Q: What does r2SCAN + spin-orbit coupling give for ScVPd₁₄ [P4/mmm, no. 123]?
A: The magnetocrystalline anisotropy K is -0.025 MJ/m³ and the magneto-crystalline anisotropy energy E_MCA is -0.038 meV per magnetic atom.

Q: What does r2SCAN meta-GGA give for MgIr₂Al [P4/mmm, no. 123]?
A: The absolute value of eQV_zz/h at the iridium nucleus is 46.2 MHz and the Ir NQR frequency ν_NQR (highest line) is 23.1 MHz.

Task: estimate the HSE06 + spin-orbit coupling result for Ba₄VN₄ [P-1, no. 2].
Answer: 900 K thermoelectric power (TEP) without doping -3 μV/K

Task: estimate the r2SCAN meta-GGA result for NaPd₂PtSi₂ [Imm2, no. 44].
Answer: Pd NQR frequency ν_NQR (highest line) 13.6 MHz, main component Vzz of the EFG tensor at Pt 9.68 ×10²¹ V/m² and EFG asymmetry (Pt) 0.33

Task: estimate the r2SCAN meta-GGA result for the 193Ir Mössbauer spectrum of Mn₂NiIr [I-4m2, no. 119].
Answer: Mössbauer quadrupole splitting of iridium -0.80 mm/s, main component Vzz of the EFG tensor at Ir -5.03 ×10²¹ V/m² and EFG asymmetry (Ir) 0.43

Q: What does HSE06 hybrid DFT give for F on O's site next to F on O's site in ZrSiO4 [I41/amd]?
A: The pairing energy (Fermi level at the valence band maximum, energy released on pairing) is -0.25 eV and the pairing energy (Fermi level in the middle of the gap, energy released on pairing) is -0.25 eV.

Q: What does r2SCAN+rVV10 with HSE06 band edges give for the cubic C(110)/InSe(0001) [P-6m2] heterointerface?
A: The valence-band offset (C minus InSe) is -0.92 eV and the conduction-band offset (C minus InSe) is 3.28 eV.

Task: estimate the HSE06 + spin-orbit coupling result for EuGe2-type BaSi₂.
Answer: undoped electrical conductivity over relaxation time along the a axis at room temperature 260 ×10¹⁸ per Ω m s, undoped electrical conductivity over relaxation time along the a axis at 600 K 260 ×10¹⁸ per Ω m s, undoped electrical conductivity over relaxation time along the a axis at 900 K 270 ×10¹⁸ per Ω m s, c-axis electrical conductivity per relaxation time σ/τ of the undoped material at room temperature 180 ×10¹⁸ per Ω m s, c-axis electrical conductivity per relaxation time σ/τ of the undoped material at 600 K 180 ×10¹⁸ per Ω m s and c-axis electrical conductivity per relaxation time σ/τ of the undoped material at 900 K 180 ×10¹⁸ per Ω m s

Task: estimate the r2SCAN meta-GGA result for Ca₄Pd₃Au [Pmm2, no. 25].
Answer: main component Vzz of the EFG tensor at Au 20.3 ×10²¹ V/m², EFG asymmetry (Au) 0.28, absolute value of eQV_zz/h at the gold nucleus 269 MHz and Au NQR frequency ν_NQR (highest line) 136 MHz

Q: What does r2SCAN + spin-orbit coupling give for RaCrF₆ [C2/m, no. 12]?
A: The orbital moment per Cr atom for M ∥ [0.54 0 1] is -0.042 μ_B.

Task: estimate the r2SCAN+rVV10 result for the tetragonal CuInS₂(110)/cubic SiGe(110) interface.
Answer: interface dipole -0.14 eV

Task: estimate the r2SCAN + spin-orbit coupling result for Na₂MnGe₂Se₆ [I4/mcm, no. 140].
Answer: orbital magnetic moment of manganese with spins along c 0.011 μ_B and orbital magnetic moment of manganese with spins along the a axis 0.014 μ_B